Computed values

crystal	system	functional	mean electronic relative permittivity	long-wavelength refractive index (mean over directions)	birefringence (extraordinary less ordinary index)
elpasolite BiAgCs2Br6	under biaxial strain of +3% in the (111) plane, other dimensions fixed	DFT (PBEsol)	5.161	2.272	-0.004